DFT results

According to HSE03, As(Cu) in rhombohedral perovskite LaCuO3 (25% As substitution) has an electronic DOS in a window of about ±0.4 eV centered on the Fermi energy of 0.200 states/eV per atom.
At the HSE12s level, Zn(Al) in YCu2Al3 in P6/mmm (1/18 substitution) shows an electronic DOS in a window of about ±0.4 eV centered on the Fermi energy of 0.220 states/eV per atom.